Simulation summary

Be on C's site in C in Fd-3m was studied in DFT-r2SCAN, where its Q_Bader(Be), q = +1 equals 1.63 e, its Q_Bader(Be), q = -1 equals 1.62 e and its Q_Bader(Be), q = -2 equals 1.62 e.

Substitutional beryllium on the zirconium site in ZrO2 in Pca21 was studied in DFT-r2SCAN (remark: this charge state isn't settled), where its Q_Bader(Be), q = +3 equals 1.77 e, its Q_Bader(Be), q = +2 equals 1.77 e and its Q_Bader(Be), q = +1 equals 1.76 e.

Within DFT-r2SCAN, Be on Si's site in Si2ON2 in Cmc21 (remark: this charge state isn't settled) is found to have a Q_Bader(Be), q = +1 of 1.74 e.

Within r²SCAN+rVV10, substitutional beryllium on the indium site in zinc-blende InAs is found to have a Q_Bader(Be), q = -1 of 1.57 e.

Substitutional beryllium on the gallium site in CuAu-ordered Ga0.5Al0.5As (ordered alloy) was studied in DFT-r2SCAN, where its Q_Bader(Be), q = -1 equals 1.58 e.